First-principles data

C15H13N3O2S (P-1) by r2SCAN + spin-orbit coupling -> energy separation of the spin-split valence bands 0.00 meV, valence-band spin-splitting constant 0.00 eV Å, spin splitting of the conduction band 0.00 meV, CB spin-splitting coefficient α 0.00 eV Å
Ag4CdSi2S7 (Cc) by r2SCAN + spin-orbit coupling -> energy separation of the spin-split valence bands 4 meV, spin splitting of the conduction band 0.00 meV
K2TlRh3F12 (R-3m) by r2SCAN + spin-orbit coupling -> energy separation of the spin-split valence bands 0.00 meV, valence-band spin-splitting constant 0.00 eV Å, spin splitting of the conduction band 0.00 meV, CB spin-splitting coefficient α 0.00 eV Å
K3SiS3 (C2/m) by r2SCAN + spin-orbit coupling -> energy separation of the spin-split valence bands 0.00 meV, valence-band spin-splitting constant 0.00 eV Å, spin splitting of the conduction band 0.00 meV, CB spin-splitting coefficient α 0.00 eV Å
Pb2Ti3O8 (C2/m) by r2SCAN + spin-orbit coupling -> energy separation of the spin-split valence bands 0.00 meV, valence-band spin-splitting constant 0.00 eV Å, spin splitting of the conduction band 0.00 meV, CB spin-splitting coefficient α 0.00 eV Å
Sn2Si2O7 (P-1) by r2SCAN + spin-orbit coupling -> energy separation of the spin-split valence bands 0.00 meV, valence-band spin-splitting constant 0.00 eV Å, spin splitting of the conduction band 0.00 meV, CB spin-splitting coefficient α 0.00 eV Å
C6H8N2O2S2 (P21/c) by r2SCAN + spin-orbit coupling -> energy separation of the spin-split valence bands 0.00 meV, valence-band spin-splitting constant 0.00 eV Å, spin splitting of the conduction band 0.00 meV, CB spin-splitting coefficient α 0.00 eV Å
C7H12ClNO6 (P-1) by r2SCAN + spin-orbit coupling -> energy separation of the spin-split valence bands 0.00 meV, valence-band spin-splitting constant 0.00 eV Å, spin splitting of the conduction band 0.00 meV, CB spin-splitting coefficient α 0.00 eV Å
AgZnGaTe3 (Cm) by r2SCAN + spin-orbit coupling -> energy separation of the spin-split valence bands 9 meV, valence-band spin-splitting constant 0.30 eV Å, spin splitting of the conduction band 1 meV, CB spin-splitting coefficient α 0.36 eV Å
InPSeS3 (P1) by r2SCAN + spin-orbit coupling -> energy separation of the spin-split valence bands 0.00 meV, valence-band spin-splitting constant 0.08 eV Å, spin splitting of the conduction band 6 meV, CB spin-splitting coefficient α 0.10 eV Å
SrAt2·2H2O (C2/c) by r2SCAN + spin-orbit coupling -> energy separation of the spin-split valence bands 0.00 meV, valence-band spin-splitting constant 0.00 eV Å, spin splitting of the conduction band 0.00 meV, CB spin-splitting coefficient α 0.00 eV Å
LiPdPaS3 (Cmcm) by r2SCAN + spin-orbit coupling -> energy separation of the spin-split valence bands 0.00 meV, valence-band spin-splitting constant 0.00 eV Å, spin splitting of the conduction band 0.00 meV, CB spin-splitting coefficient α 0.00 eV Å
Cs3Hg2F7 (I4/mmm) by r2SCAN + spin-orbit coupling -> energy separation of the spin-split valence bands 0.00 meV, valence-band spin-splitting constant 0.00 eV Å, spin splitting of the conduction band 0.00 meV, CB spin-splitting coefficient α 0.00 eV Å
Cs3PaTe4 (Cmmm) by r2SCAN + spin-orbit coupling -> energy separation of the spin-split valence bands 0.00 meV, valence-band spin-splitting constant 0.00 eV Å, spin splitting of the conduction band 0.00 meV, CB spin-splitting coefficient α 0.00 eV Å
YAgSnS3 (Pnma) by r2SCAN + spin-orbit coupling -> energy separation of the spin-split valence bands 0.00 meV, valence-band spin-splitting constant 0.00 eV Å, spin splitting of the conduction band 0.00 meV, CB spin-splitting coefficient α 0.00 eV Å
Ag2CdSiS4 (I-42m) by r2SCAN + spin-orbit coupling -> energy separation of the spin-split valence bands 4 meV, valence-band spin-splitting constant 0.17 eV Å, spin splitting of the conduction band 0.00 meV